Calculated properties

* Ni3RhGa4 (R3), (11-23) surface, no spin: GGA-PBEsol surface energy σ 1.66 J m-2
* cubic K3SbSe3 (No. 198): derived from AMSET without the carriers' screening of phonons (r²SCAN's bands fitted to HSE06's, with spin-orbit coupling), and from the phonons' Boltzmann equation (r²SCAN+rVV10) ZT_max (p-type, T = 600 K, κph scaled from 300 K) 0.136